Computed values

orthorhombic ZrSnTe₄ in Cmc2₁, orthorhombic was studied in HSE06 + SOC, where its Seebeck coefficient along a at zero doping and T = 300 K equals -182 μV/K, its Seebeck coefficient along a at zero doping and T = 600 K equals -164 μV/K, its Seebeck coefficient along a at zero doping and T = 900 K equals -113 μV/K, its undoped b-axis Seebeck coefficient at 300 K equals -140 μV/K, its undoped b-axis Seebeck coefficient at 600 K equals -20 μV/K and its undoped b-axis Seebeck coefficient at 900 K equals 32 μV/K. orthorhombic ZnPd₂PtO₆ in Cmmm, orthorhombic was studied in r²SCAN + SOC (remark: The undoped crystal's own electrons and holes change the coefficient by 10 μV/K or more up to 10²⁰ per cm³ at 300 K, up to 10²¹ at 600 K and up to 10²¹ at 900 K, and the second set's often at heavier doping and lower temperature too. Those values hang on the overlap, and on giving electrons and holes the same relaxation time. r2SCAN can close a real gap. HSE06 gives these bands a gap of 0.11 eV), where its intrinsic Seebeck coefficient along the c axis at 300 K equals 200 μV/K, its intrinsic Seebeck coefficient along the c axis at 600 K equals 163 μV/K and its intrinsic Seebeck coefficient along the c axis at 900 K equals 134 μV/K. Within HSE06 + SOC, monoclinic IrSiS in P2₁/c, monoclinic is found to have an undoped Seebeck coefficient along the best-conducting direction at 900 K of 216 μV/K, a Seebeck coefficient S of the undoped material at 900 K along the axis of second-highest conductivity of 411 μV/K and an intrinsic S at T = 900 K along the principal axis with the smallest σ of 438 μV/K. Within HSE06 + SOC, tetragonal HgBeTe₂ in I4̄2d, tetragonal is found to have a Seebeck coefficient along a at zero doping and T = 900 K of -343 μV/K and an intrinsic Seebeck coefficient along the c axis at 900 K of 556 μV/K. Within r²SCAN + SOC, orthorhombic diyttrium trisulfide in Pnma, orthorhombic (remark: The undoped crystal's own electrons and holes change the coefficient by 10 μV/K or more up to 10¹⁸ per cm³ at 900 K, and the second set's often at heavier doping and lower temperature too. Those values hang on the gap, and on giving electrons and holes the same relaxation time. r2SCAN usually makes a gap too narrow. HSE06 gives these bands a gap of 1.44 eV) is found to have a 600 K thermoelectric power (TEP) without doping of -324 μV/K and a 900 K thermoelectric power (TEP) without doping of -295 μV/K. AgPS3 in C2/m was studied in r²SCAN + SOC, where its undoped Seebeck coefficient along the best-conducting direction at 900 K equals -82 μV/K, its Seebeck coefficient S of the undoped material at 900 K along the axis of second-highest conductivity equals -391 μV/K and its intrinsic S at T = 900 K along the principal axis with the smallest σ equals -35 μV/K. monoclinic Ag₂Ga₂SeS₃ in C2, monoclinic was studied in r²SCAN + SOC, where its 900 K thermoelectric power (TEP) without doping equals -618 μV/K. tetragonal Ga₂GeS in I4̄2d, tetragonal was studied in r²SCAN + SOC (remark: The undoped crystal's own electrons and holes change the coefficient by 10 μV/K or more up to 10¹⁸ per cm³ at 900 K, and the second set's often at heavier doping and lower temperature too. Those values hang on the gap, and on giving electrons and holes the same relaxation time. r2SCAN usually makes a gap too narrow. HSE06 gives these bands a gap of 1.54 eV), where its Seebeck coefficient along a at zero doping and T = 900 K equals -488 μV/K and its intrinsic Seebeck coefficient along the c axis at 900 K equals -495 μV/K. tetragonal ThAl₄C₄ in I4/m, tetragonal was studied in HSE06 + SOC, where its Seebeck coefficient along a at zero doping and T = 300 K equals -42 μV/K, its Seebeck coefficient along a at zero doping and T = 600 K equals 16 μV/K, its Seebeck coefficient along a at zero doping and T = 900 K equals 47 μV/K, its intrinsic Seebeck coefficient along the c axis at 300 K equals -529 μV/K, its intrinsic Seebeck coefficient along the c axis at 600 K equals -352 μV/K and its intrinsic Seebeck coefficient along the c axis at 900 K equals -272 μV/K. monoclinic LaBiS₃ in P2₁/m, monoclinic was studied in HSE06 + SOC, where its 900 K thermoelectric power (TEP) without doping equals -292 μV/K. Within HSE06 + SOC, IrAl3 in P63/mmc is found to have a Seebeck coefficient along a at zero doping and T = 300 K of 3 μV/K, a Seebeck coefficient along a at zero doping and T = 600 K of 5 μV/K, a Seebeck coefficient along a at zero doping and T = 900 K of 9 μV/K, an intrinsic Seebeck coefficient along the c axis at 300 K of -14 μV/K, an intrinsic Seebeck coefficient along the c axis at 600 K of -26 μV/K and an intrinsic Seebeck coefficient along the c axis at 900 K of -36 μV/K. hexagonal CaZnPb in P6₃mc, hexagonal was studied in HSE06 + SOC, where its Seebeck coefficient along a at zero doping and T = 300 K equals -28 μV/K, its Seebeck coefficient along a at zero doping and T = 600 K equals -52 μV/K, its Seebeck coefficient along a at zero doping and T = 900 K equals -69 μV/K, its intrinsic Seebeck coefficient along the c axis at 300 K equals 2 μV/K, its intrinsic Seebeck coefficient along the c axis at 600 K equals 3 μV/K and its intrinsic Seebeck coefficient along the c axis at 900 K equals 4 μV/K. Within r²SCAN + SOC, rhombohedral Zn₄InAs₃ in R3̄m, rhombohedral (remark: The undoped crystal's own electrons and holes change the coefficient by 10 μV/K or more up to 10²¹ per cm³ at 300 K, up to 10²¹ at 600 K and up to 10²¹ at 900 K, and the second set's often at heavier doping and lower temperature too. Those values, of which some even have their sign reversed, hang on the overlap, and on giving electrons and holes the same relaxation time. r2SCAN can close a real gap. HSE06 gives these bands no gap) is found to have a Seebeck coefficient along a at zero doping and T = 300 K of -8 μV/K, a Seebeck coefficient along a at zero doping and T = 600 K of -16 μV/K, a Seebeck coefficient along a at zero doping and T = 900 K of -24 μV/K, an intrinsic Seebeck coefficient along the c axis at 300 K of -4 μV/K, an intrinsic Seebeck coefficient along the c axis at 600 K of -7 μV/K and an intrinsic Seebeck coefficient along the c axis at 900 K of -10 μV/K. Within r²SCAN + SOC, monoclinic Ag₃SnP₇ in P2₁/m, monoclinic (remark: The undoped crystal's own electrons and holes change the coefficient by 10 μV/K or more up to 10¹⁸ per cm³ at 600 K and up to 10¹⁹ at 900 K, and the second set's often at heavier doping and lower temperature too. Those values hang on the gap, and on giving electrons and holes the same relaxation time. r2SCAN usually makes a gap too narrow. HSE06 gives these bands a gap of 1.09 eV) is found to have an undoped Seebeck coefficient along the best-conducting direction at 600 K of 142 μV/K, an undoped Seebeck coefficient along the best-conducting direction at 900 K of 123 μV/K, a Seebeck coefficient S of the undoped material at 600 K along the axis of second-highest conductivity of -534 μV/K, a Seebeck coefficient S of the undoped material at 900 K along the axis of second-highest conductivity of -354 μV/K, an intrinsic S at T = 600 K along the principal axis with the smallest σ of -30 μV/K and an intrinsic S at T = 900 K along the principal axis with the smallest σ of -54 μV/K. rhombohedral HgGaSbTe in R3m, rhombohedral was studied in r²SCAN + SOC (remark: The undoped crystal's own electrons and holes change the coefficient by 10 μV/K or more up to 10¹⁸ per cm³ at 300 K, up to 10¹⁹ at 600 K and up to 10²⁰ at 900 K, and the second set's often at heavier doping and lower temperature too. Those values, of which some even have their sign reversed, hang on the gap, and on giving electrons and holes the same relaxation time. r2SCAN can close a real gap. HSE06 gives these bands a gap of 0.01 eV), where its Seebeck coefficient along a at zero doping and T = 300 K equals -58 μV/K, its Seebeck coefficient along a at zero doping and T = 600 K equals -80 μV/K, its Seebeck coefficient along a at zero doping and T = 900 K equals -108 μV/K, its intrinsic Seebeck coefficient along the c axis at 300 K equals -1 μV/K, its intrinsic Seebeck coefficient along the c axis at 600 K equals -8 μV/K and its intrinsic Seebeck coefficient along the c axis at 900 K equals -46 μV/K. Within r²SCAN + SOC, BaAgBiSe3 in P21/m (remark: The undoped crystal's own electrons and holes change the coefficient by 10 μV/K or more up to 10¹⁸ per cm³ at 600 K and up to 10¹⁹ at 900 K, and the second set's often at heavier doping and lower temperature too. Those values, of which some even have their sign reversed, hang on the gap, and on giving electrons and holes the same relaxation time. r2SCAN usually makes a gap too narrow. HSE06 gives these bands a gap of 1.00 eV) is found to have a 600 K thermoelectric power (TEP) without doping of -342 μV/K and a 900 K thermoelectric power (TEP) without doping of -242 μV/K.